First-principles data

Ag3SnP7 in P21/m, +3% biaxial strain in the (001) plane, other dimensions held by r2SCAN meta-GGA → harmonic mean of the directional hole effective masses 0.656 mₑ, avg. in-plane stress (+ = tension) 4.420 GPa
Mg2Cd2ZnHgTe6 in C2 by DFT-LDA → harmonic mean of the directional hole effective masses 0.194 mₑ
monoclinic hafnium(IV) oxide in P21/c, -1.5% biaxial strain in the (100) plane by LDA (VWN) (remark: doubtful) → harmonic mean of the directional hole effective masses 2.515 mₑ
InB7N8 in Cmm2, at 2 GPa by rev-vdW-DF2 (remark: doubtful) → harmonic mean of the directional hole effective masses 0.706 mₑ
orthorhombic lanthanum dititanate in Cmc21, -3.6% uniaxial strain along [010] by GGA-PBEsol → harmonic mean of the directional hole effective masses 2.009 mₑ, energy difference ΔE with respect to the unstrained lattice 10.14 meV atom⁻¹, uniaxial tensile stress (negative in compression) -7.328 GPa
Ruddlesden–Popper Li2SrNb2O7 in I4/mmm by WC → harmonic mean of the directional hole effective masses 1.671 mₑ
Te2MoO9 in Cmmm by r2SCAN meta-GGA (remark: doubtful) → harmonic mean of the directional hole effective masses 1.578 mₑ
YSc3InN5 in R3m by GGA-PBEsol → harmonic mean of the directional hole effective masses 0.396 mₑ
ScGaB2N4 in P-42m, +0.8% uniaxial strain along [110] by GGA-PBEsol → harmonic mean of the directional hole effective masses 1.214 mₑ, energy difference ΔE with respect to the unstrained lattice 0.557 meV atom⁻¹, uniaxial tensile stress (negative in compression) 2.672 GPa
BaSr2Ti3O9 in Cmmm by GGA-PBE (remark: doubtful) → harmonic mean of the directional hole effective masses 1.160 mₑ
Sc4AlGaN6 in C2/m, +2.4% biaxial strain in the (001) plane by GGA-PBEsol → harmonic mean of the directional hole effective masses 0.435 mₑ, energy difference ΔE with respect to the unstrained lattice 18.04 meV atom⁻¹, avg. in-plane stress (+ = tension) 11.06 GPa
4H-zinc monosulfide, +1% biaxial strain in the (0001) plane by GGA-PBE → harmonic mean of the directional hole effective masses 0.411 mₑ, energy difference ΔE with respect to the unstrained lattice 1.601 meV atom⁻¹, avg. in-plane stress (+ = tension) 1.372 GPa; vs experiment: unstrained ZnS (phase not stated): hole mass = 0.59 m_e
PtSe2 (platinum(IV) selenide), two-dimensional crystal, +0.5% uniaxial strain in its plane, at right angles to a shortest lattice vector by GFN1-xTB (tight binding) → harmonic mean of the directional hole effective masses 2.070 mₑ, energy difference ΔE with respect to the unstrained lattice 0.145 meV atom⁻¹, uniaxial stress (tension positive) 0.233 N/m
alpha-magnesium dihydride by GGA-PBE → harmonic mean of the directional hole effective masses 0.999 mₑ
Cd2SnGeO6 in R3 by PBEsol+D3 (remark: doubtful) → harmonic mean of the directional hole effective masses 2.424 mₑ
MgAl4GeN6 in Cm, on the lattice of MgAl4ZrN6 by GGA-PBEsol → harmonic mean of the directional hole effective masses 0.645 mₑ